We ran r2SCAN on a Ga atom (bonded to 4 O; 3.74 Å from the defect) at interstitial H (charge +1; as a hydroxyl; nearest metals Ga at 2.4 Å, Ga at 2.5 Å, Ga at 2.9 Å, Ga at 3.1 Å and Zn at 3.3 Å) in amorphous gallium-zinc oxide (5:1 Ga:Zn) (remark: such values missed their lab check; a learned potential made the glass; the sign means little, as η is near 1) and found that its C_Q (e²qQ/h) of ⁷¹Ga is -7.6 MHz and its EFG tensor asymmetry is 0.90.
When a Ga atom (bonded to 5 O; 4.00 Å from the defect) at an O vacancy holding one H (charge +1; as H on metal; the missing O was bonded to 3 Ga; nearest metals Ga at 1.6 Å, Ga at 2.7 Å, Ga at 3.2 Å, Ga at 3.4 Å and Zn at 3.4 Å) in amorphous gallium-zinc oxide (2:1 Ga:Zn) is calculated with LAK on r2SCAN geometries (remark: such values missed their lab check; a learned potential made the glass; the sign means little, as η is near 1), the C_Q (e²qQ/h) of ⁷¹Ga is -4.8 MHz.